## Bi2ZnCaSr [No. 36]
HSE06 with spin–orbit coupling results
intrinsic electron or hole concentration at room temperature: 2.1e+19 cm⁻³
intrinsic electron or hole concentration at 600 K: 3.2e+19 cm⁻³
intrinsic electron or hole concentration at 900 K: 4.7e+19 cm⁻³

## GaY3O6 [No. 36], n-type conduction
HSE06 with spin–orbit coupling results
thermoelectric power (TEP) at 600 K with doping of 1e+18 per cubic centimetre: -486 μV K⁻¹
thermoelectric power (TEP) at 600 K with doping of 1e+19 per cubic centimetre: -290 μV K⁻¹
thermoelectric power (TEP) at 600 K with doping of 1e+20 per cubic centimetre: -119 μV K⁻¹